First-principles data

[r2SCAN] Ti₂MoTc₂Co [P3̄m1]: mean energy of a set of vacancies = 2.43 eV
[r2SCAN] L12 HfAl₃: mean energy of a set of vacancies = 0.65 eV
[r2SCAN] Zr₃Ni₆Al₂ [R3̄m]: mean energy of a set of vacancies = 1.18 eV
[r2SCAN] TiMnAl [P4₁22]: mean energy of a set of vacancies = 1.88 eV